## amorphous HfO<sub>2</sub> surface with an OH density of 6.7 nm⁻², reaction O-H* + HfCp(NMe2)3 → O-Hf(C5H5)(NMe2)2* + HNMe2 (HfCp(NMe2)3 = (cyclopentadienyl)tris(dimethylamido)hafnium) at a full inhibitor layer of aniline (bound by aniline + OH* → C6H6N* + H2O; 4.2 per nm²), less one molecule per cell,, in-plane cell area 1.19 nm²
r2SCAN+rVV10 results
remark: not checked against measurements; a surface atom is drawn up, over an unknown barrier; one patch of a glass that a learned potential made
ΔE<sub>rxn</sub> (separated reactants → adsorbed products): 0.24 eV
overall reaction energy, separated reactants to separated products: 0.35 eV

## Mo(111): cyclo[C(CHCH<sub>3</sub>)CHCHCHCHCH]* → cyclo[C(CHCH<sub>2</sub>)CHCHCHCHCH]* + H*
harmonic transition-state theory on optB88-vdW//rev-vdW-DF2 results
remark: the same calculation in rev-vdW-DF2 missed its lab check on barriers
log10(k<sub>1</sub>/s⁻¹), forward step, T = 200 °C: 10.0
log10(k<sub>1</sub>/s⁻¹), forward step, T = 300 °C: 10.5
log10(k<sub>1</sub>/s⁻¹), forward step, T = 400 °C: 11.0
300 °C reverse rate constant per site at unit coverages, log10(k/s⁻¹): 6.2

## bare Ru(0001), isopropoxodimethylaluminium adsorbed, 1.01 nm² cell, gas at 10 Pa
transition-state theory on optB88-vdW//r2SCAN+rVV10 results
remark: not checked against measurements
log10 of the equilibrium fractional coverage of the molecular (non-dissociated) precursor state at 250 °C, ignoring its reactions: 0.0

## 2H-stacked WS<sub>2</sub> (P63/mmc) in which chlorine substitutes for 2.08% of the sulfur atoms (impurity density 7.7×10²⁰ cm⁻³), layered bulk crystal, periodic neutral dopants, pristine r2SCAN+rVV10 cell, no SOC
r2SCAN on r2SCAN+rVV10 geometries results
remark: not checked against measurements
E<sub>F</sub> − E<sub>C</sub> (rigid-band approximation, undoped host at the same electron concentration): 0.159 eV
g(E<sub>F</sub>) of the undoped host in the rigid-band model at equal electron concentration: 8e+21 per eV per cm³

## α-Al<sub>2</sub>O<sub>3</sub>, pair made of an aluminum-site vacancy and fluorine on the oxygen site, 0 charge state, S = 1, near-C1 symmetry
DD-PBE0 on HSE06 geometries results
total spin-up minus spin-down population of the Al atoms: -0.03 electrons
total spin-up minus spin-down population of the F atoms: 0.00 electrons
total spin-up minus spin-down population of the O atoms: 2.03 electrons

## the reaction CNC(CH3)(O)NC* → CNC(CH3)NC* + O* on Rh(111)
harmonic transition-state theory on optB88-vdW//rev-vdW-DF2 results
remark: the same calculation in rev-vdW-DF2 missed its lab check on barriers
log10(k<sub>1</sub>/s⁻¹), forward step, T = 200 °C: 11.0
log10(k<sub>1</sub>/s⁻¹), forward step, T = 300 °C: 11.3
log10(k<sub>1</sub>/s⁻¹), forward step, T = 400 °C: 11.6
300 °C reverse rate constant per site at unit coverages, log10(k/s⁻¹): -1.2

## methylated amorphous SiO2 (a model of SiOCH), with 2.8 Si-CH3 and 1.4 OH per nm², reaction O-H* + Si(OH)(OtBu)3 → O-Si(OH)(OtBu)2* + tBuOH (Si(OH)(OtBu)3 = tris(tert-butoxy)(hydroxy)silane), 1.45 nm² cell
ωB97M-V//r2SCAN+rVV10 results
remark: r2SCAN+rVV10 missed its lab check on barriers; one patch of a glass that a learned potential made; the slab may have a lower form
activation energy from the adsorbed state: 1.19 eV
ΔE<sub>TS</sub> (vs. separated reactants): 0.05 eV

## GaAs, carbon on the gallium site, 1E20 defects/cc, defect charge +1, free-carrier scattering off
r2SCAN + T-matrix and Boltzmann transport results
remark: this method missed its lab check on dopants that give free carriers; the defect's scattering is probably a little low
κ<sub>L</sub> (300 K, boundary MFP 20 nm): 5.65 W/(m K)
κ<sub>L</sub> (300 K, boundary MFP 100 nm): 11.4 W/(m K)
κ<sub>L</sub> (300 K, boundary MFP 1000 nm): 20.8 W/(m K)

## bare Si(100), with buckled dimers (p(2×2)), surface Si atom (bonded to 3 Si, and to C of the adsorbate; 0.5 Å below the adsorbate-free surface's top heavy atom) beside intact adsorbed W(CO)6, coverage 0.85 per nm²
HSE06 ΔSCF on r2SCAN+rVV10 geometries results
remark: its lab check passed, but had no case like this; at best metastable, as a reacted form is lower
Si 2p3/2 BE (vs. E<sub>vac</sub> of the adsorbate-free surface, one-point calibration to experiment): 104.37 eV
Si 2p3/2 CLS relative to the substrate component: 0.08 eV

## monoclinic (P21/c) ZrO2 with La on 12.5% of the cation sites and compensating vacancies on 3.12% of the O sites, with the dopants clustered on neighbouring sites, relaxed lattice, Zr<sub>28</sub>La<sub>4</sub>O<sub>62</sub> simulation cell
PBEsol results
remark: a more distorted form of the stress-free monoclinic phase is lower
ε<sub>r</sub>^S (static, mean): 24.4
lowest principal static dielectric constant at constant strain: 21.2
intermediate principal clamped static permittivity ε^S: 24.9
maximum principal value of the clamped static dielectric tensor (constant strain): 27.3

## HfCo2Si2 in I4/mmm
r2SCAN with spin–orbit coupling + Boltzmann transport results
remark: the same calculation in r2SCAN missed its lab check
phonon-limited electrical resistivity along a at 373 K: 24.3 micro-ohm cm
electrical resistivity due to phonon scattering at 373 K, current along c: 10.0 micro-ohm cm
orientationally averaged phonon-limited resistivity at 373 K: 16.5 micro-ohm cm

## addition reaction MoO<sub>2</sub>I<sub>2</sub> + SiH<sub>2</sub>Cl<sub>2</sub> → MoO(SiH<sub>2</sub>ClO)ClI<sub>2</sub> in the gas phase
r2SCAN-D4//ωB97X-D3(BJ) results
remark: not checked against measurements
enthalpic barrier at 298 K from infinitely separated reactants along the singlet reaction path: 63.7 kJ/mol

## InGaZnO<sub>4</sub> (amorphous), In atom (bonded to 5 O; 3.99 Å from the defect) at interstitial H (charge +1; as a hydroxyl; nearest metals Zn at 2.2 Å, Zn at 2.4 Å, Zn at 2.7 Å, In at 2.7 Å and In at 2.9 Å)
LAK on r2SCAN geometries results
remark: such values missed their lab check, which had only other elements; a learned potential made the glass
¹¹⁵In quadrupolar coupling constant C_Q: 261 MHz

## reactant complex (RC) for the ligand-exchange reaction Co(CH<sub>2</sub>CHCH<sub>2</sub>)(CO)<sub>3</sub> + Al(CH<sub>3</sub>)<sub>2</sub>Cl → CoCl(CO)<sub>3</sub> + Al(CH<sub>2</sub>CHCH<sub>2</sub>)(CH<sub>3</sub>)<sub>2</sub> in the gas phase, spin singlet
ωB97X-D3(BJ) results
Al-C bond distance (bond that forms during the reaction): 3.09 Å
Mayer bond order for the aluminum–carbon bond established in the course of the reaction: 0.04

## gaseous Al(OEt)⁺, doublet, cation of: ethoxoaluminium
ωB97X-D3(BJ) results
Hirshfeld charge on Al: 1.04 e
partial charge of the coordinated ethoxy group in the Hirshfeld scheme: -0.04 e
Hirshfeld spin density on Al: 0.94
Hirshfeld ρ<sub>spin</sub>(OEt): 0.06

## AlN, nickel interstitial, neutral defects at 1e20 cm⁻³
PBEsol (partly with r2SCAN force constants) + T-matrix and Boltzmann transport results
remark: the same calculation in r2SCAN missed its lab check
mode-averaged phonon-defect scattering rate at 2 THz with only the interatomic force constants (IFCs) perturbed: 0.15 ns⁻¹
mode-averaged phonon-defect scattering rate at 3 THz with only the interatomic force constants (IFCs) perturbed: 0.91 ns⁻¹
mode-averaged phonon-defect scattering rate at 4 THz with only the interatomic force constants (IFCs) perturbed: 3.4 ns⁻¹
mode-averaged phonon-defect scattering rate at 6 THz with only the interatomic force constants (IFCs) perturbed: 32 ns⁻¹
mode-averaged phonon-defect scattering rate at 8 THz with only the interatomic force constants (IFCs) perturbed: 100 ns⁻¹
mode-averaged phonon-defect scattering rate at 12 THz with only the interatomic force constants (IFCs) perturbed: 170 ns⁻¹

## free-standing (110) slab of polar orthorhombic (Pca21) Hf<sub>0.5</sub>Zr<sub>0.5</sub>O<sub>2</sub> with 8 cation layers, c-axis polarization, plane-by-plane Hf/Zr alternation, top and bottom each with 3 × (2 F in place of one O) per 37 Å² cell
one-shot HSE06 on r2SCAN+rVV10 orbitals and geometries results
remark: not checked against measurements; it may have no barrier to the lower form; only metastable; the k-mesh can miss a band edge
bulk-referenced electron affinity (average of the two surfaces): 4.75 eV

## monoclinic ZrO<sub>2</sub> in P2<sub>1</sub>/c, No. 14, pair made of an oxygen-site vacancy and carbon on the oxygen site, charge -1, spin 1/2, on the O site with 4 Zr at a mean 2.21 Å and the O site with 3 Zr at a mean 2.09 Å, about C1 symmetry, nucleus: Zr with 6 O at 2.10 to 2.30 Å and 1 C at 2.19 Å, 6.19 Å from the atom with the most spin
r2SCAN on HSE06 geometries results
remark: hardly checked against measurements for such a metal; much of the isotropic part may be the PAW potential's error; the isotropic part is numerically unsure by about 3 MHz; the orbital term is left out, and may be large; the isotropic part lacks core polarization; in a test radical the isotropic part was over 25% off the all-electron value
a<sub>iso</sub>(⁹¹Zr): -13.5 MHz

## the aqueous conversion of [Ru(C3H10N2)(H2O)4]³⁺ (octahedral, doublet, ligand bound by 2 amine N) to [Ru(C3H11N2)(OH)(H2O)4]³⁺ (octahedral, doublet, ligand bound by 1 amine N, protonated at amine N), balanced by liquid water; ligand, in any protonation state: 1,3-diaminopropane
ωB97M-V/SMD//B3LYP-D4 with no outer waters results
remark: not checked against measurements
standard Gibbs free energy change at 25 °C: 33.1 kJ/mol

## dissociative attachment process e + HCOCl → Cl⁻ + HCO in the gas phase
PBE0-D3(BJ)//ωB97X-D3(BJ) results
remark: not checked against measurements
thermodynamic energy threshold E<sub>thr</sub> at 0 K: 0.07 eV

## bulk GaAs (F-43m) in which 3.12% of the arsenic sites are occupied by germanium (impurity density 6.9×10²⁰ cm⁻³), neutral dopants in a periodic supercell, undoped r2SCAN lattice parameters, without SOC
HSE06 on r2SCAN geometries results
remark: not checked against measurements
ΔE<sub>V</sub> on doping (host-core aligned): 0.143 eV
retained spectral weight at the valence band maximum (VBM): 95 %
Ge contribution to the valence band maximum: 5.9 %
conduction-band shift ΔE<sub>c</sub> relative to the undoped crystal, aligned at the host cores: 0.072 eV
spectral weight retained by the conduction band edge: 96 %
Ge contribution to the conduction band minimum: 0.9 %

## Si substituting for Mo at the coincidence interface of tetragonal MoSi2(110) with Si-terminated 3C-SiC(111), antisite at an Mo site, 1.4 Å from the interface plane, 0.71 nm² of interface per antisite, matching 4:9 surface unit cells, rotated 0.1°, SiC at -2% and -2.3% strain
r2SCAN results
remark: not checked against measurements; an idealized interface, with no sites tried inside the SiC
segregation energy from substitutional solution in the MoSi<sub>2</sub> bulk (negative when the solute is bound): -2.56 eV

## SiH<sub>2</sub>Cl<sub>2</sub> adsorbed on the clean anatase TiO<sub>2</sub>(101) surface, adsorbed as the whole molecule, 0.86 per square nanometre
RPA@PBEsol//r2SCAN+rVV10 results
remark: not checked against measurements; at best metastable, as a reacted form is lower in r2SCAN+rVV10
E<sub>ad</sub> (negative values indicate attraction to the surface): -0.59 eV

## near-interfacial V_O defect with one N atom added, a-SiO<sub>2</sub> on a-InGaZnO<sub>4</sub>, 0.3 angstroms inside the SiO<sub>2</sub> (amorphous) from interface 1
r2SCAN results
remark: one site in one model; not checked against measurements
binding energy with respect to atomic N (positive = exothermic binding), q = 0 → 0: 5.06 eV